Relaxed structures from a DFT study of these cases:
- H2 adsorbed on amorphous TiO2 with 4.1 OH per nm², carrying the product of Mo(C6H6)2 → Mo(C6H6)* + C6H6
- the reaction Mo(C6H6)* + H2 → MoH(C6H6·H)* on amorphous TiO2 with 4.1 OH per nm², carrying the product of Mo(C6H6)2 → Mo(C6H6)* + C6H6
- the reaction Mo(C6H6)* + H2 → Mo(H2)* + C6H6 (with the co-reactant's H-H bond parted) on amorphous TiO2 with 4.1 OH per nm², carrying the product of Mo(C6H6)2 → Mo(C6H6)* + C6H6
- the reaction Mo(C6H6)* + H2 → MoH(C6H6)* + H* (with that H on an atom that held the fragment) on amorphous TiO2 with 4.1 OH per nm², carrying the product of Mo(C6H6)2 → Mo(C6H6)* + C6H6

They can include metastable forms and reference structures, such as a clean host or a free molecule. Learned potentials proposed many of the starting structures, and made any amorphous part.

A slab (C6H12MoO75Ti36), relaxed in r2SCAN+rVV10 with the first 47 atoms held:
130
Lattice="13 0 0 -6.5 11.2583 0 0 0 30" pbc="T T F"
O 7.145 3.862 6
O -3.152 5.491 6.403
O 4.19 3.112 6.476
O 3.922 0.177 6.751
Ti 8.773 4.061 6.781
O -2.293 8.465 6.923
O 9.6 2.466 7.042
Ti 5.65 3.967 7.07
Ti -2.344 6.75 7.476
Ti 3.905 1.723 7.724
O 5.365 5.664 7.66
Ti -2.189 10.043 7.885
O -0.652 6.258 7.987
Ti 9.406 1.253 8.396
O 8.118 4.448 8.43
O 4.618 8.38 8.356
O 4.009 11.092 8.418
O 5.609 2.754 8.466
O 7.615 0.843 8.588
O 2.293 1.978 8.579
O -0.467 9.516 8.633
O -3.709 9.711 8.83
Ti 5.281 6.845 9.042
O 4.681 0.531 9.054
O -3.212 6.684 9.059
O 7.301 7.459 9.077
O 1.489 4.777 9.332
O 6.505 10.214 9.358
Ti 4.756 9.804 9.48
Ti 6.247 1.338 9.596
Ti 8.244 5.801 9.605
Ti 0.102 5.889 9.558
Ti -5.104 9.102 9.731
O 9.808 2.031 9.946
O 3.756 6.204 9.909
Ti 1.299 1.832 10.098
Ti 0.307 9.35 10.187
O 2.165 9.78 10.227
O -0.526 1.768 10.281
O 6.402 5.481 10.282
O 0.693 7.411 10.531
Ti 2.87 4.807 10.566
O -1.097 5.112 10.661
O 4.293 3.589 10.766
O 5.373 8.192 10.752
O -0.17 11.157 10.923
O 1.778 0.325 10.963
O 6.789 2.581 11.077
Ti 10.986 1.405 11.191
O 8.904 5.053 11.165
O 1.814 3.07 11.324
O -1.385 8.987 11.285
O 4.419 10.731 11.263
Ti 5.805 4.257 11.432
O -4.399 8.739 11.435
Ti -2.446 4.963 11.837
Ti 2.692 10.018 11.972
O 10.712 3.065 12.15
O 1.974 5.424 12.13
O 8.817 0.701 12.158
Ti 1.513 7.328 12.304
Ti -2.841 8.601 12.325
O 4.692 5.601 12.405
Ti 5.086 7.527 12.359
O 3.201 8.105 12.425
O -2.422 6.78 12.541
O 0.916 9.348 12.467
Ti 7.526 1.791 12.629
Ti -0.726 10.422 12.639
Ti 2.17 0.141 12.738
O -2.697 10.612 12.745
O 11.912 1.203 13.11
O 6.806 6.984 13.062
Ti 1.866 3.501 13.17
O 6.361 3.972 13.324
O 6.304 0.741 13.475
O 2.209 1.725 13.544
O 5.501 9.006 13.454
O -5.557 10.387 13.651
O -2.233 4.752 13.801
Ti -1.463 3.014 13.875
O 0.251 3.684 13.94
O 0.505 6.864 13.919
Ti 5.449 10.824 13.925
H 0.314 5.921 14.04
Ti 7.335 8.387 14.026
O -1.155 9.18 14.014
O 3.525 10.488 14.045
O 8.411 2.603 14.107
O -3.77 8.192 14.072
Ti 4.767 4.984 14.202
O 3.257 4.069 14.26
Ti -2.902 6.461 14.424
O 4.429 6.664 14.821
H 7.149 0.364 14.913
Ti 7.534 4.173 14.891
O 8.539 5.616 15.029
Ti -0.313 8.237 15.271
O 10.742 2.453 15.406
O 1.457 8.867 15.356
O 7.889 0.332 15.557
O -1.639 6.861 15.561
Ti 2.74 10.044 15.639
O 5.906 4.539 15.743
O 6.757 8.184 15.738
O 5.786 11.161 15.684
Ti 9.057 1.862 15.8
H 6.302 10.484 16.147
H 3.694 1.682 16.2
Ti 5.076 7.611 16.247
O 4.011 9.023 16.502
O 7.993 3.151 16.553
O 9.83 0.388 16.839
H 10.804 0.378 16.85
O -0.727 9.004 16.894
H 5.549 0.203 17.069
C 4.2 1.933 17.124
Mo 6.008 3.134 17.275
H -1.53 8.722 17.341
H 3.087 3.77 17.432
C 5.271 1.102 17.605
C 3.839 3.106 17.841
O 5.093 6.654 17.776
H 5.357 5.725 17.856
C 5.968 1.466 18.787
C 4.627 3.54 18.939
H 6.822 0.876 19.098
C 5.709 2.714 19.41
H 4.404 4.476 19.435
H 6.325 3.056 20.231

A slab (C6H14MoO75Ti36), relaxed in r2SCAN+rVV10 with the first 47 atoms held:
132
Lattice="13 0 0 -6.5 11.2583 0 0 0 30" pbc="T T F"
O 7.145 3.862 6
O -3.152 5.491 6.403
O 4.19 3.112 6.476
O 3.922 0.177 6.751
Ti 8.773 4.061 6.781
O -2.293 8.465 6.923
O 9.6 2.466 7.042
Ti 5.65 3.967 7.07
Ti -2.344 6.75 7.476
Ti 3.905 1.723 7.724
O 5.365 5.664 7.66
Ti -2.189 10.043 7.885
O -0.652 6.258 7.987
Ti 9.406 1.253 8.396
O 8.118 4.448 8.43
O 4.618 8.38 8.356
O 4.009 11.092 8.418
O 5.609 2.754 8.466
O 7.615 0.843 8.588
O 2.293 1.978 8.579
O -0.467 9.516 8.633
O -3.709 9.711 8.83
Ti 5.281 6.845 9.042
O 4.681 0.531 9.054
O -3.212 6.684 9.059
O 7.301 7.459 9.077
O 1.489 4.777 9.332
O 6.505 10.214 9.358
Ti 4.756 9.804 9.48
Ti 6.247 1.338 9.596
Ti 8.244 5.801 9.605
Ti 0.102 5.889 9.558
Ti -5.104 9.102 9.731
O 9.808 2.031 9.946
O 3.756 6.204 9.909
Ti 1.299 1.832 10.098
Ti 0.307 9.35 10.187
O 2.165 9.78 10.227
O -0.526 1.768 10.281
O 6.402 5.481 10.282
O 0.693 7.411 10.531
Ti 2.87 4.807 10.566
O -1.097 5.112 10.661
O 4.293 3.589 10.766
O 5.373 8.192 10.752
O -0.17 11.157 10.923
O 1.778 0.325 10.963
O 6.785 2.578 11.068
Ti 10.988 1.43 11.198
O 8.904 5.046 11.16
O 1.807 3.078 11.345
O -1.384 8.98 11.271
O 4.393 10.73 11.27
Ti 5.802 4.261 11.448
O -4.391 8.738 11.431
Ti -2.45 4.96 11.842
Ti 2.671 10.128 11.955
O 8.772 0.719 12.149
O 10.711 3.063 12.15
O 1.953 5.516 12.1
O 4.668 5.598 12.349
Ti 1.51 7.297 12.294
O 3.125 8.133 12.342
Ti -2.833 8.573 12.326
Ti 5.066 7.503 12.365
O 0.933 9.359 12.432
O -2.435 6.767 12.537
Ti -0.75 10.428 12.62
Ti 2.156 0.101 12.733
Ti 7.462 1.841 12.666
O -2.7 10.609 12.722
O 6.794 6.962 13.015
O 11.915 1.19 13.095
Ti 1.869 3.404 13.216
O 6.286 3.898 13.33
O 5.479 8.99 13.439
O 6.25 0.746 13.464
O 2.183 1.658 13.604
O -5.575 10.346 13.61
O -2.204 4.759 13.797
Ti -1.458 3.008 13.887
O 0.494 6.904 13.853
Ti 5.431 10.805 13.906
O 0.261 3.67 13.963
H 0.249 5.973 13.972
Ti 7.328 8.355 14.001
O -1.169 9.159 13.961
O 3.493 10.478 13.984
O 8.402 2.638 14.067
O -3.771 8.176 14.069
O 3.227 4.058 14.241
Ti 4.764 4.976 14.177
Ti -2.899 6.444 14.461
O 4.329 6.739 14.592
H 7.102 0.361 14.921
Ti 7.527 4.18 14.998
O 8.617 5.614 15.138
Ti -0.365 8.301 15.312
O 10.769 2.439 15.393
O 1.415 8.845 15.401
O 7.872 0.325 15.523
O -1.599 6.879 15.576
Ti 2.722 10.038 15.601
O 5.866 4.921 15.704
O 6.734 8.115 15.687
H -3.333 10.321 15.675
O 5.796 11.122 15.654
Ti 9.043 1.867 15.755
H 3.709 2.095 16.036
Ti 5.016 7.539 16.106
H 6.229 10.398 16.132
H -3.618 10.889 16.065
O 4.027 9.011 16.371
O 8.079 3.108 16.636
O 9.818 0.344 16.784
H 10.789 0.338 16.831
H 5.545 0.536 16.784
O -0.852 9.213 16.817
C 4.256 2.301 16.947
Mo 6.122 3.436 17.123
H -1.715 9.087 17.222
C 5.312 1.417 17.366
H 3.172 4.118 17.407
O 4.894 6.699 17.693
C 3.921 3.416 17.758
H 5.228 5.792 17.822
C 6.008 1.676 18.573
H 6.849 1.044 18.834
C 4.756 3.788 18.837
C 5.829 2.904 19.246
H 4.542 4.679 19.414
H 6.443 3.165 20.097

A slab (C6H14MoO75Ti36), relaxed in r2SCAN+rVV10 with the first 47 atoms held:
132
Lattice="13 0 0 -6.5 11.2583 0 0 0 30" pbc="T T F"
O 7.145 3.862 6
O -3.152 5.491 6.403
O 4.19 3.112 6.476
O 3.922 0.177 6.751
Ti 8.773 4.061 6.781
O -2.293 8.465 6.923
O 9.6 2.466 7.042
Ti 5.65 3.967 7.07
Ti -2.344 6.75 7.476
Ti 3.905 1.723 7.724
O 5.365 5.664 7.66
Ti -2.189 10.043 7.885
O -0.652 6.258 7.987
Ti 9.406 1.253 8.396
O 8.118 4.448 8.43
O 4.618 8.38 8.356
O 4.009 11.092 8.418
O 5.609 2.754 8.466
O 7.615 0.843 8.588
O 2.293 1.978 8.579
O -0.467 9.516 8.633
O -3.709 9.711 8.83
Ti 5.281 6.845 9.042
O 4.681 0.531 9.054
O -3.212 6.684 9.059
O 7.301 7.459 9.077
O 1.489 4.777 9.332
O 6.505 10.214 9.358
Ti 4.756 9.804 9.48
Ti 6.247 1.338 9.596
Ti 8.244 5.801 9.605
Ti 0.102 5.889 9.558
Ti -5.104 9.102 9.731
O 9.808 2.031 9.946
O 3.756 6.204 9.909
Ti 1.299 1.832 10.098
Ti 0.307 9.35 10.187
O 2.165 9.78 10.227
O -0.526 1.768 10.281
O 6.402 5.481 10.282
O 0.693 7.411 10.531
Ti 2.87 4.807 10.566
O -1.097 5.112 10.661
O 4.293 3.589 10.766
O 5.373 8.192 10.752
O -0.17 11.157 10.923
O 1.778 0.325 10.963
O 6.78 2.569 11.074
Ti 10.989 1.428 11.196
O 8.903 5.034 11.153
O 1.809 3.08 11.341
O -1.392 8.981 11.259
O 4.383 10.731 11.272
Ti 5.806 4.26 11.45
O -4.382 8.758 11.433
Ti -2.455 4.953 11.839
Ti 2.659 10.143 11.958
O 10.709 3.058 12.148
O 1.961 5.519 12.101
O 8.754 0.731 12.162
O 4.684 5.597 12.348
Ti 1.51 7.296 12.296
Ti -2.822 8.573 12.334
Ti 5.067 7.5 12.363
O 3.121 8.137 12.359
O 0.927 9.364 12.432
O -2.457 6.759 12.537
Ti -0.754 10.438 12.609
Ti 2.148 0.091 12.73
Ti 7.447 1.865 12.693
O -2.697 10.627 12.724
O 6.798 6.981 13.005
O 11.931 1.184 13.083
Ti 1.879 3.398 13.21
O 6.32 3.882 13.323
O 6.25 0.745 13.475
O 5.462 8.99 13.455
O 2.16 1.649 13.598
O -5.577 10.34 13.625
O -2.225 4.747 13.801
O 0.481 6.896 13.843
Ti -1.434 3.007 13.874
O 0.272 3.697 13.947
O -1.2 9.123 13.91
Ti 5.419 10.803 13.911
H 0.248 5.96 13.961
Ti 7.322 8.36 14.013
O 3.476 10.496 13.996
O 8.394 2.613 14.132
O -3.785 8.169 14.076
O 3.248 4.035 14.228
Ti 4.787 4.947 14.186
Ti -2.938 6.425 14.453
O 4.382 6.708 14.629
H 7.1 0.361 14.969
Ti 7.521 4.127 15.103
O 8.554 5.608 15.116
Ti -0.412 8.297 15.29
O 10.846 2.4 15.381
O 1.367 8.844 15.395
O 7.863 0.326 15.576
O -1.638 6.872 15.567
Ti 2.682 10.029 15.6
O 5.764 4.633 15.726
O 6.728 8.127 15.707
O 5.796 11.097 15.662
Ti 9.122 1.832 15.763
Ti 5.003 7.567 16.125
H 6.261 10.374 16.111
H 4.905 1.133 16.393
O 3.977 9.009 16.385
O 8.268 3.081 16.673
O 9.837 0.304 16.8
H 10.809 0.257 16.833
H 3.514 3.174 16.824
O -0.925 9.255 16.759
H -1.807 9.158 17.13
C 5.082 1.75 17.264
C 4.271 2.88 17.541
Mo 6.381 3.6 17.463
H 7.456 5.185 17.533
O 4.905 6.69 17.684
H 5.144 5.751 17.827
H 6.862 0.689 17.869
C 6.177 1.487 18.127
H 7.219 5.041 18.315
C 4.488 3.695 18.694
H 3.831 4.524 18.917
C 6.393 2.257 19.309
C 5.576 3.381 19.564
H 7.247 2.052 19.94
H 5.767 4.005 20.427

A slab (C6H12MoO75Ti36), relaxed in r2SCAN+rVV10 with the first 47 atoms held:
130
Lattice="13 0 0 -6.5 11.2583 0 0 0 30" pbc="T T F"
O 7.145 3.862 6
O -3.152 5.491 6.403
O 4.19 3.112 6.476
O 3.922 0.177 6.751
Ti 8.773 4.061 6.781
O -2.293 8.465 6.923
O 9.6 2.466 7.042
Ti 5.65 3.967 7.07
Ti -2.344 6.75 7.476
Ti 3.905 1.723 7.724
O 5.365 5.664 7.66
Ti -2.189 10.043 7.885
O -0.652 6.258 7.987
Ti 9.406 1.253 8.396
O 8.118 4.448 8.43
O 4.618 8.38 8.356
O 4.009 11.092 8.418
O 5.609 2.754 8.466
O 7.615 0.843 8.588
O 2.293 1.978 8.579
O -0.467 9.516 8.633
O -3.709 9.711 8.83
Ti 5.281 6.845 9.042
O 4.681 0.531 9.054
O -3.212 6.684 9.059
O 7.301 7.459 9.077
O 1.489 4.777 9.332
O 6.505 10.214 9.358
Ti 4.756 9.804 9.48
Ti 6.247 1.338 9.596
Ti 8.244 5.801 9.605
Ti 0.102 5.889 9.558
Ti -5.104 9.102 9.731
O 9.808 2.031 9.946
O 3.756 6.204 9.909
Ti 1.299 1.832 10.098
Ti 0.307 9.35 10.187
O 2.165 9.78 10.227
O -0.526 1.768 10.281
O 6.402 5.481 10.282
O 0.693 7.411 10.531
Ti 2.87 4.807 10.566
O -1.097 5.112 10.661
O 4.293 3.589 10.766
O 5.373 8.192 10.752
O -0.17 11.157 10.923
O 1.778 0.325 10.963
O 6.785 2.576 11.069
Ti 10.988 1.429 11.198
O 8.903 5.043 11.158
O 1.807 3.079 11.345
O -1.388 8.983 11.263
O 4.391 10.73 11.269
Ti 5.803 4.261 11.448
O -4.389 8.75 11.434
Ti -2.451 4.959 11.841
Ti 2.672 10.126 11.955
O 8.773 0.718 12.15
O 10.711 3.062 12.149
O 1.955 5.516 12.1
O 4.671 5.6 12.349
Ti 1.511 7.297 12.295
O 3.125 8.135 12.344
Ti -2.827 8.575 12.329
Ti 5.07 7.504 12.366
O 0.933 9.36 12.431
O -2.442 6.766 12.535
Ti -0.75 10.431 12.616
Ti 2.155 0.097 12.733
Ti 7.464 1.841 12.667
O -2.697 10.619 12.724
O 6.796 6.967 13.015
O 11.915 1.188 13.097
Ti 1.87 3.401 13.216
O 6.285 3.896 13.329
O 5.481 8.997 13.435
O 6.253 0.742 13.467
O 2.181 1.655 13.602
O -5.568 10.35 13.632
O -2.207 4.758 13.797
Ti -1.457 3.008 13.887
O 0.498 6.905 13.854
O -1.181 9.136 13.93
Ti 5.427 10.805 13.913
O 0.261 3.67 13.962
H 0.258 5.973 13.977
Ti 7.33 8.359 14.006
O 3.489 10.478 13.989
O 8.402 2.638 14.069
O -3.774 8.174 14.073
O 3.229 4.054 14.241
Ti 4.765 4.972 14.177
Ti -2.904 6.443 14.46
O 4.335 6.738 14.594
H 7.098 0.366 14.929
Ti 7.526 4.177 15.003
O 8.611 5.615 15.137
Ti -0.384 8.307 15.304
O 10.773 2.439 15.394
O 1.392 8.857 15.411
O 7.868 0.331 15.53
O -1.602 6.876 15.575
Ti 2.711 10.041 15.605
O 5.856 4.899 15.709
O 6.727 8.121 15.69
O 5.787 11.12 15.662
Ti 9.046 1.869 15.758
H 3.721 2.055 16.115
Ti 5.01 7.544 16.109
H 6.225 10.398 16.138
O 4.011 9.009 16.375
O 8.086 3.111 16.641
O 9.816 0.343 16.786
H 10.787 0.333 16.83
O -0.906 9.243 16.783
H 5.578 0.524 16.872
C 4.278 2.285 17.014
Mo 6.134 3.437 17.147
H -1.772 9.101 17.176
C 5.345 1.416 17.439
H 3.184 4.1 17.456
O 4.897 6.699 17.692
C 3.943 3.411 17.809
H 5.235 5.793 17.822
C 6.056 1.706 18.63
H 6.908 1.088 18.89
C 4.787 3.809 18.872
C 5.876 2.946 19.281
H 4.57 4.706 19.437
H 6.5 3.229 20.117

A slab (C6H14MoO75Ti36), relaxed in r2SCAN+rVV10 with the first 47 atoms held:
132
Lattice="13 0 0 -6.5 11.2583 0 0 0 30" pbc="T T F"
O 7.145 3.862 6
O -3.152 5.491 6.403
O 4.19 3.112 6.476
O 3.922 0.177 6.751
Ti 8.773 4.061 6.781
O -2.293 8.465 6.923
O 9.6 2.466 7.042
Ti 5.65 3.967 7.07
Ti -2.344 6.75 7.476
Ti 3.905 1.723 7.724
O 5.365 5.664 7.66
Ti -2.189 10.043 7.885
O -0.652 6.258 7.987
Ti 9.406 1.253 8.396
O 8.118 4.448 8.43
O 4.618 8.38 8.356
O 4.009 11.092 8.418
O 5.609 2.754 8.466
O 7.615 0.843 8.588
O 2.293 1.978 8.579
O -0.467 9.516 8.633
O -3.709 9.711 8.83
Ti 5.281 6.845 9.042
O 4.681 0.531 9.054
O -3.212 6.684 9.059
O 7.301 7.459 9.077
O 1.489 4.777 9.332
O 6.505 10.214 9.358
Ti 4.756 9.804 9.48
Ti 6.247 1.338 9.596
Ti 8.244 5.801 9.605
Ti 0.102 5.889 9.558
Ti -5.104 9.102 9.731
O 9.808 2.031 9.946
O 3.756 6.204 9.909
Ti 1.299 1.832 10.098
Ti 0.307 9.35 10.187
O 2.165 9.78 10.227
O -0.526 1.768 10.281
O 6.402 5.481 10.282
O 0.693 7.411 10.531
Ti 2.87 4.807 10.566
O -1.097 5.112 10.661
O 4.293 3.589 10.766
O 5.373 8.192 10.752
O -0.17 11.157 10.923
O 1.778 0.325 10.963
O 6.775 2.562 11.074
O 8.904 5.027 11.147
Ti 10.987 1.423 11.197
O 1.81 3.078 11.336
O -1.383 8.979 11.257
O 4.389 10.719 11.289
Ti 5.811 4.26 11.449
O -4.366 8.765 11.427
Ti -2.459 4.948 11.838
Ti 2.646 10.15 11.965
O 10.705 3.056 12.14
O 1.952 5.514 12.093
O 8.755 0.74 12.169
Ti 1.505 7.289 12.298
Ti 5.084 7.468 12.345
Ti -2.806 8.571 12.332
O 4.699 5.567 12.419
O 3.121 8.108 12.384
O 0.929 9.366 12.436
O -2.458 6.75 12.541
Ti -0.75 10.45 12.611
Ti 2.144 0.083 12.719
Ti 7.449 1.891 12.713
O -2.69 10.637 12.716
O 6.83 7.007 12.943
O 11.884 1.175 13.09
Ti 1.84 3.387 13.203
O 6.402 3.871 13.287
O 6.265 0.755 13.478
O 5.408 8.926 13.499
O -5.627 10.322 13.547
O 2.103 1.632 13.595
O -2.293 4.72 13.811
O 0.466 6.882 13.843
Ti -1.468 2.995 13.882
O 0.224 3.703 13.931
O -1.204 9.123 13.901
Ti 5.379 10.766 13.878
H 0.232 5.945 13.954
Ti 7.334 8.378 13.972
O 3.444 10.472 14.01
O -3.78 8.183 14.064
O 8.405 2.576 14.2
O 3.206 4.019 14.197
Ti 4.829 4.788 14.236
Ti -2.985 6.415 14.441
O 4.634 6.472 14.903
H 7.099 0.333 15.03
O 8.471 5.632 15.075
Ti 7.555 4.078 15.18
Ti -0.444 8.27 15.283
O 10.851 2.366 15.409
O 1.331 8.822 15.404
O -1.675 6.846 15.548
O 7.861 0.289 15.636
Ti 2.669 9.975 15.62
O 5.788 11.048 15.624
O 5.694 4.008 15.696
O 6.804 8.251 15.702
Ti 9.148 1.771 15.803
H 6.33 10.347 16.022
Ti 5.152 7.615 16.233
O 3.931 8.92 16.406
O 8.3 3.02 16.749
O 9.873 0.238 16.809
H 10.845 0.177 16.814
O -0.98 9.194 16.767
H -1.836 9.004 17.162
H 3.514 2.729 17.328
H 5.018 0.756 17.354
Mo 6.46 3.489 17.514
H 7.109 5.123 17.452
H 5.991 6.079 17.841
O 5.335 6.825 17.822
C 5.209 1.588 18.022
C 4.351 2.718 18.017
H 7.15 0.867 18.657
C 6.434 1.678 18.712
H 3.984 4.755 18.659
C 4.616 3.884 18.772
C 5.85 3.982 19.483
C 6.551 2.681 19.874
H 6.081 4.884 20.035
H 7.598 2.867 20.128
H 6.08 2.248 20.769

A slab (C6H14MoO75Ti36), relaxed in r2SCAN+rVV10 with the first 47 atoms held:
132
Lattice="13 0 0 -6.5 11.2583 0 0 0 30" pbc="T T F"
O 7.145 3.862 6
O -3.152 5.491 6.403
O 4.19 3.112 6.476
O 3.922 0.177 6.751
Ti 8.773 4.061 6.781
O -2.293 8.465 6.923
O 9.6 2.466 7.042
Ti 5.65 3.967 7.07
Ti -2.344 6.75 7.476
Ti 3.905 1.723 7.724
O 5.365 5.664 7.66
Ti -2.189 10.043 7.885
O -0.652 6.258 7.987
Ti 9.406 1.253 8.396
O 8.118 4.448 8.43
O 4.618 8.38 8.356
O 4.009 11.092 8.418
O 5.609 2.754 8.466
O 7.615 0.843 8.588
O 2.293 1.978 8.579
O -0.467 9.516 8.633
O -3.709 9.711 8.83
Ti 5.281 6.845 9.042
O 4.681 0.531 9.054
O -3.212 6.684 9.059
O 7.301 7.459 9.077
O 1.489 4.777 9.332
O 6.505 10.214 9.358
Ti 4.756 9.804 9.48
Ti 6.247 1.338 9.596
Ti 8.244 5.801 9.605
Ti 0.102 5.889 9.558
Ti -5.104 9.102 9.731
O 9.808 2.031 9.946
O 3.756 6.204 9.909
Ti 1.299 1.832 10.098
Ti 0.307 9.35 10.187
O 2.165 9.78 10.227
O -0.526 1.768 10.281
O 6.402 5.481 10.282
O 0.693 7.411 10.531
Ti 2.87 4.807 10.566
O -1.097 5.112 10.661
O 4.293 3.589 10.766
O 5.373 8.192 10.752
O -0.17 11.157 10.923
O 1.778 0.325 10.963
O 6.788 2.574 11.077
Ti 10.986 1.409 11.191
O 8.905 5.048 11.162
O 1.814 3.072 11.32
O -1.389 8.982 11.276
O 4.414 10.736 11.268
Ti 5.81 4.254 11.436
O -4.391 8.75 11.438
Ti -2.449 4.963 11.838
Ti 2.684 10.032 11.971
O 10.712 3.066 12.15
O 1.973 5.43 12.129
O 8.803 0.714 12.173
Ti 1.51 7.329 12.303
Ti -2.828 8.603 12.329
O 4.698 5.601 12.386
Ti 5.074 7.52 12.354
O 3.194 8.113 12.415
O -2.432 6.776 12.547
O 0.909 9.348 12.468
Ti 7.517 1.815 12.65
Ti -0.725 10.436 12.631
Ti 2.169 0.14 12.734
O -2.69 10.625 12.741
O 6.81 6.993 13.044
O 11.919 1.203 13.106
Ti 1.865 3.503 13.167
O 6.361 3.949 13.327
O 6.309 0.736 13.489
O 2.187 1.722 13.539
O 5.486 9.004 13.458
O -5.565 10.384 13.639
O -2.252 4.747 13.807
Ti -1.453 3.018 13.872
O 0.251 3.704 13.939
O 0.509 6.862 13.925
Ti 5.449 10.821 13.913
H 0.32 5.918 14.042
Ti 7.334 8.389 14.008
O -1.177 9.159 13.988
O 8.4 2.607 14.14
O -3.78 8.188 14.078
O 3.512 10.493 14.054
Ti 4.776 4.963 14.188
O 3.253 4.057 14.252
Ti -2.925 6.45 14.427
O 4.415 6.674 14.768
H 7.158 0.357 14.942
Ti 7.518 4.16 14.987
O 8.516 5.616 15.058
Ti -0.333 8.24 15.256
O 10.789 2.436 15.406
O 1.438 8.88 15.359
O 7.883 0.336 15.603
O -1.656 6.864 15.558
Ti 2.729 10.047 15.638
O 5.838 4.532 15.708
O 6.747 8.189 15.732
O 5.785 11.121 15.684
Ti 9.093 1.862 15.795
H 6.294 10.417 16.113
Ti 5.07 7.596 16.19
H 5.162 1.145 16.502
O 3.998 8.977 16.504
O 8.119 3.148 16.609
H 10.828 0.343 16.824
O 9.853 0.365 16.842
H 3.502 3.004 16.883
O -0.744 9.02 16.879
H -1.595 8.79 17.263
C 5.237 1.783 17.373
C 4.269 2.809 17.621
Mo 6.321 3.702 17.625
H 7.488 5.238 17.724
O 5.153 6.56 17.716
H 6.986 0.794 18.162
C 6.235 1.551 18.363
H 7.497 4.904 18.48
H 4.781 6.872 18.545
C 4.337 3.586 18.794
H 3.641 4.405 18.92
C 6.386 2.393 19.476
C 5.466 3.488 19.651
H 7.192 2.239 20.18
H 5.566 4.145 20.504

A slab (C6H14MoO75Ti36), relaxed in r2SCAN+rVV10 with the first 47 atoms held:
132
Lattice="13 0 0 -6.5 11.2583 0 0 0 30" pbc="T T F"
O 7.145 3.862 6
O -3.152 5.491 6.403
O 4.19 3.112 6.476
O 3.922 0.177 6.751
Ti 8.773 4.061 6.781
O -2.293 8.465 6.923
O 9.6 2.466 7.042
Ti 5.65 3.967 7.07
Ti -2.344 6.75 7.476
Ti 3.905 1.723 7.724
O 5.365 5.664 7.66
Ti -2.189 10.043 7.885
O -0.652 6.258 7.987
Ti 9.406 1.253 8.396
O 8.118 4.448 8.43
O 4.618 8.38 8.356
O 4.009 11.092 8.418
O 5.609 2.754 8.466
O 7.615 0.843 8.588
O 2.293 1.978 8.579
O -0.467 9.516 8.633
O -3.709 9.711 8.83
Ti 5.281 6.845 9.042
O 4.681 0.531 9.054
O -3.212 6.684 9.059
O 7.301 7.459 9.077
O 1.489 4.777 9.332
O 6.505 10.214 9.358
Ti 4.756 9.804 9.48
Ti 6.247 1.338 9.596
Ti 8.244 5.801 9.605
Ti 0.102 5.889 9.558
Ti -5.104 9.102 9.731
O 9.808 2.031 9.946
O 3.756 6.204 9.909
Ti 1.299 1.832 10.098
Ti 0.307 9.35 10.187
O 2.165 9.78 10.227
O -0.526 1.768 10.281
O 6.402 5.481 10.282
O 0.693 7.411 10.531
Ti 2.87 4.807 10.566
O -1.097 5.112 10.661
O 4.293 3.589 10.766
O 5.373 8.192 10.752
O -0.17 11.157 10.923
O 1.778 0.325 10.963
O 6.78 2.569 11.074
Ti 10.989 1.428 11.196
O 8.903 5.035 11.154
O 1.809 3.08 11.342
O -1.392 8.981 11.259
O 4.385 10.731 11.273
Ti 5.806 4.26 11.45
O -4.382 8.758 11.433
Ti -2.454 4.954 11.839
Ti 2.66 10.14 11.957
O 10.71 3.058 12.148
O 1.961 5.519 12.101
O 8.758 0.731 12.161
O 4.683 5.598 12.348
Ti 1.509 7.296 12.296
Ti -2.822 8.574 12.334
Ti 5.066 7.501 12.363
O 3.122 8.137 12.359
O 0.927 9.363 12.431
O -2.456 6.76 12.538
Ti -0.752 10.438 12.609
Ti 2.148 0.09 12.73
Ti 7.452 1.863 12.692
O -2.697 10.627 12.723
O 6.797 6.982 13.006
O 11.931 1.184 13.084
Ti 1.879 3.395 13.21
O 6.321 3.886 13.322
O 6.256 0.743 13.476
O 5.461 8.991 13.457
O 2.16 1.648 13.601
O -5.577 10.339 13.626
O -2.226 4.747 13.802
O 0.482 6.895 13.845
Ti -1.434 3.008 13.874
O 0.272 3.697 13.946
O -1.2 9.124 13.912
Ti 5.419 10.803 13.912
H 0.248 5.959 13.962
Ti 7.321 8.359 14.015
O 3.476 10.497 14.001
O 8.394 2.612 14.133
O -3.786 8.17 14.076
O 3.249 4.034 14.227
Ti 4.787 4.948 14.186
Ti -2.938 6.426 14.452
O 4.382 6.708 14.631
H 7.106 0.364 14.969
Ti 7.52 4.129 15.1
O 8.551 5.61 15.113
Ti -0.412 8.297 15.29
O 10.846 2.4 15.381
O 1.367 8.847 15.393
O 7.863 0.328 15.583
O -1.639 6.872 15.567
Ti 2.682 10.032 15.603
O 5.764 4.63 15.725
O 6.724 8.125 15.709
O 5.796 11.097 15.664
Ti 9.123 1.834 15.765
Ti 5 7.567 16.127
H 6.26 10.373 16.113
O 3.975 9.008 16.39
H 5.086 1.005 16.46
H 3.582 2.998 16.722
O 8.271 3.089 16.672
O 9.839 0.307 16.803
H 10.811 0.26 16.834
O -0.924 9.249 16.763
H -1.803 9.141 17.136
C 5.194 1.676 17.302
C 4.32 2.777 17.484
Mo 6.388 3.598 17.463
H 7.449 5.195 17.524
O 4.901 6.685 17.686
H 5.141 5.745 17.817
H 6.998 0.742 18.034
C 6.259 1.51 18.225
H 7.212 5.054 18.306
C 4.432 3.642 18.617
H 3.732 4.452 18.763
C 6.396 2.354 19.365
C 5.498 3.439 19.536
H 7.228 2.224 20.043
H 5.618 4.115 20.373
